Simulation summary

transition-state theory on r2SCAN+rVV10 run on a single Ag adatom on Mo(110) under 1.5% of biaxial tension (remark: not checked against measurements) finished: surface-diffusion hop rate per path, lowest-barrier direction, 25 °C = 3.9e+08 s⁻¹, surface-diffusion hop rate per path, lowest-barrier direction, 100 °C = 1.7e+09 s⁻¹, surface-diffusion hop rate per path, lowest-barrier direction, 250 °C = 9.3e+09 s⁻¹, surface-diffusion hop rate per path, lowest-barrier direction, 400 °C = 2.4e+10 s⁻¹